Simulation summary

| compound | symmetry | theory | result |
|---|---|---|---|
| Ni2CoCl6 | C2/m | r²SCAN+U+rVV10 | average QTAIM charge of Ni 1.16 e; average QTAIM charge of Co 1.26 e; average QTAIM charge of Cl -0.60 e |
| Pd2AcLiGe2 | P-3m1, no. 164 | r2SCAN meta-GGA | 450 nm reflectance 34 %; 550 nm reflectance 57 %; 633 nm reflectance 54 %; 650 nm reflectance 55 % |